First-principles data

Task: estimate the r²SCAN result for pyrochlore O7Sn2Yb2 (at T = 600 K).
Answer: third-order anharmonic force in classically sampled thermal configurations as a percent of the harmonic force 20, % of heat-carrying phonon scattering from 4ph processes 12 and off-diagonal contribution to lattice thermal conductivity in percent 26

Q: What does PBEsol + spin-orbit coupling give for Au2LaSi2 [I4/mmm, #139]?
A: The Tc with μ* = 0.10 is 0.14 K and the Tc with μ* = 0.16 is 0.00 K.

Task: estimate the HSE06 + spin-orbit coupling result for electrons in As2BaO8Si [C2/m, #12].
Answer: maximum PF/τ at 300 K 2.8 ×10¹⁰ W/(m K² s), maximum PF/τ at 600 K 7.8 ×10¹⁰ W/(m K² s) and maximum PF/τ at 900 K 14 ×10¹⁰ W/(m K² s)

Task: estimate the r2SCAN + spin-orbit coupling result for electrons in Br4K2Zn [P2_1, #4].
Answer: thermoelectric power at 600 K and a carrier density of 1e+18 cm⁻³ -468 uV/K, thermoelectric power at 600 K and a carrier density of 1e+19 cm⁻³ -273 uV/K and thermoelectric power at 600 K and a carrier density of 1e+20 cm⁻³ -107 uV/K

Task: estimate the r²SCAN result for CsCl-type MgPr.
Answer: energy below which phonons contribute half of the electrical resistivity at 77 K 8.1 meV

Task: estimate the r²SCAN result for Zn3GaB6PO12 [R3m].
Answer: rms displacement of Zn along c at 298 K 0.072 Å, u_rms of Zn perpendicular to c at 298 K 0.073 Å, rms displacement of Ga along c at 298 K 0.063 Å, u_rms of Ga perpendicular to c at 298 K 0.064 Å, rms displacement of B along c at 298 K 0.060 Å and u_rms of B perpendicular to c at 298 K 0.061 Å

Task: estimate the r2SCAN+U and HSE06 result for Ba2Fe2O13Ti4 [C2/m, #12].
Answer: ε(0) 31.1

Task: estimate the r²SCAN result for BaNb4O17Ti3 [Cmcm, #63] (remark: has imaginary modes; without LO-TO splitting).
Answer: highest phonon wavenumber at q = 0 (without LO–TO splitting) 908 cm⁻¹